Within DFT (r2SCAN), Ge on W's site in amorphous Ni55W45 (mean over sites) (remark: not checked against measurements; a learned potential made the glass; some hops end in hardly any well; only 1 site gave a value; sites were chosen for an easy hop of the host's atom) is found to have an Em into a neighbouring V_W of 0.10 eV.
Within DFT (r2SCAN), substitutional lanthanum on an tungsten site in a-WSi2 (mean over sites) (remark: not checked against measurements; a learned potential made the glass; only 2 sites gave a value; sites were chosen for an easy hop of the host's atom) is found to have an Em into a neighbouring V_W of 1.29 eV.